Calculated properties

[ωB97M-V//ωB97X-D3(BJ)] the gas-phase dissociation RuO2Br⁺ → RuO2 + Br⁺ (remark: not checked against measurements; a ground state's spin is unsure): dissociation energy at 0 K = 3.76 eV
[ωB97M-V//ωB97X-D3(BJ)] loss of NH2 from gas-phase GaF2(NH2)⁺ to form GaF2⁺ (remark: not checked against measurements): dissociation energy at 0 K = 2.64 eV
[ωB97M-V//ωB97X-D3(BJ)] the gas-phase dissociation LaCl3(SMe2)⁺ → LaCl3⁺ + Me2S (remark: not checked against measurements): dissociation energy at 0 K = 2.28 eV
[ωB97M-V//ωB97X-D3(BJ)] gas-phase dissociation Zn(iBu)⁺ → Zn⁺ + iBu (remark: not checked against measurements): dissociation energy at 0 K = 3.20 eV
[ωB97M-V//ωB97X-D3(BJ)] the gas-phase dissociation MoOBr⁻ → MoO⁻ + Br (remark: not checked against measurements; a ground state's spin is unsure): dissociation energy at 0 K = 4.41 eV
[ωB97M-V//ωB97X-D3(BJ)] the gas-phase dissociation MoCpF⁺ → MoF⁺ + Cp (remark: not checked against measurements): dissociation energy at 0 K = 5.19 eV
[ωB97M-V//ωB97X-D3(BJ)] the gas-phase dissociation tBuNH2⁺ → NHtBu⁺ (rearranged) + H, parent molecule: tert-butylamine (remark: not checked against measurements): dissociation energy at 0 K = 0.64 eV
[ωB97M-V//ωB97X-D3(BJ)] gas-phase dissociation GeMe3(CF3)⁺ → GeMe3⁺ + CF3 (remark: not checked against measurements): dissociation energy at 0 K = 0.40 eV
[ωB97M-V//ωB97X-D3(BJ)] the gas-phase dissociation InMe2(OSiH3)⁻ → InMe(OSiH3) + CH3⁻ (remark: not checked against measurements): dissociation energy at 0 K = 3.39 eV
[ωB97M-V//ωB97X-D3(BJ)] gas-phase dissociation SiF3(OSiMe3)⁺ → SiF2(OSiMe3)⁺ (rearranged) + F (remark: not checked against measurements): dissociation energy at 0 K = 3.11 eV
[ωB97M-V//ωB97X-D3(BJ)] gas-phase dissociation Mg(EtCp)⁻ → Mg + EtCp⁻ (remark: not checked against measurements): dissociation energy at 0 K = 1.07 eV
[ωB97M-V//ωB97X-D3(BJ)] removal of one neutral fluorine atom from IrHF⁺ in vacuum to leave IrH⁺ (remark: not checked against measurements): dissociation energy at 0 K = 3.42 eV
[ωB97M-V//ωB97X-D3(BJ)] gas-phase dissociation GeH3(iPr)⁺ → GeH2(iPr) + H⁺ (remark: not checked against measurements): dissociation energy at 0 K = 8.06 eV
[ωB97M-V//ωB97X-D3(BJ)] the gas-phase dissociation ScCl3(NHMe2)⁺ (in loosely held pieces) → ScCl3 + HNMe2⁺ (remark: not checked against measurements): dissociation energy at 0 K = 0.48 eV
[ωB97M-V//ωB97X-D3(BJ)] gas-phase dissociation ZnH(SMe)⁺ → ZnH + SMe⁺ (remark: not checked against measurements): dissociation energy at 0 K = 3.80 eV
[ωB97M-V//ωB97X-D3(BJ)] gas-phase dissociation Ga(hfac)⁺ → Ga⁺ + hfac, hfac: hexafluoroacetylacetonato (remark: not checked against measurements): dissociation energy at 0 K = 1.34 eV
[ωB97M-V//ωB97X-D3(BJ)] F atom loss from gas-phase PdOF⁻ to give PdO⁻ (remark: not checked against measurements): dissociation energy at 0 K = 5.19 eV
[ωB97M-V//ωB97X-D3(BJ)] gas-phase dissociation BMe2(SiCl3)⁻ → BMe2 + SiCl3⁻ (remark: not checked against measurements): dissociation energy at 0 K = 1.87 eV
[ωB97M-V//ωB97X-D3(BJ)] the gas-phase dissociation GeH2Me⁺ → GeHMe⁺ + H (remark: not checked against measurements): dissociation energy at 0 K = 3.42 eV
[ωB97M-V//ωB97X-D3(BJ)] removal of one neutral oxygen atom from TaOCl2⁺ in vacuum to leave TaCl2⁺ (remark: not checked against measurements): dissociation energy at 0 K = 7.03 eV
[ωB97M-V//ωB97X-D3(BJ)] gas-phase dissociation IrCp2⁻ → IrCp⁻ + Cp (remark: not checked against measurements): dissociation energy at 0 K = 3.87 eV
[ωB97M-V//ωB97X-D3(BJ)] dissociation of gaseous TeCl(NCO)⁻ into TeCl⁻ and NCO (remark: not checked against measurements): dissociation energy at 0 K = 2.79 eV
[ωB97M-V//ωB97X-D3(BJ)] the gas-phase dissociation BMe2(NHtBu)⁺ → BMe(NHtBu) + CH3⁺ (remark: not checked against measurements): dissociation energy at 0 K = 5.53 eV
[ωB97M-V//ωB97X-D3(BJ)] gas-phase dissociation VO(OMe)3⁻ → V(OMe)3 + O⁻ (remark: not checked against measurements): dissociation energy at 0 K = 5.95 eV
[ωB97M-V//ωB97X-D3(BJ)] gas-phase dissociation Si(nPr)Cl3⁺ → Si(nPr)Cl2⁺ + Cl (remark: not checked against measurements): dissociation energy at 0 K = 1.71 eV
[ωB97M-V//ωB97X-D3(BJ)] removal of one neutral hydrogen atom from BH2(SiH3)⁺ in vacuum to leave BH(SiH3)⁺ (remark: not checked against measurements): dissociation energy at 0 K = 2.20 eV
[ωB97M-V//ωB97X-D3(BJ)] gas-phase dissociation Rh(OMe)2⁺ (rearranged) → Rh(OMe) + OCH3⁺ (rearranged) (remark: not checked against measurements; unsure, as CCSD(T) disagrees): dissociation energy at 0 K = 3.08 eV
[ωB97M-V//ωB97X-D3(BJ)] gas-phase dissociation ZrCl4(py)⁻ → ZrCl3(py)⁻ (rearranged) + Cl, py: pyridine (remark: not checked against measurements): dissociation energy at 0 K = 3.91 eV
[ωB97M-V//ωB97X-D3(BJ)] the gas-phase dissociation AsCl2(OtBu)⁻ → AsCl(OtBu) + Cl⁻ (remark: not checked against measurements): dissociation energy at 0 K = 1.19 eV
[ωB97M-V//ωB97X-D3(BJ)] gas-phase dissociation ZrMeCl⁺ → ZrCl⁺ + CH3 (remark: not checked against measurements): dissociation energy at 0 K = 3.03 eV
[ωB97M-V//ωB97X-D3(BJ)] gas-phase dissociation HfEtCl3⁺ → HfEtCl2 + Cl⁺ (remark: not checked against measurements): dissociation energy at 0 K = 9.35 eV
[ωB97M-V//ωB97X-D3(BJ)] the gas-phase dissociation CH2NH2⁻ → CH2=NH + H⁻, parent molecule: aminomethyl radical (remark: not checked against measurements; the ion is at best metastable): dissociation energy at 0 K = 0.31 eV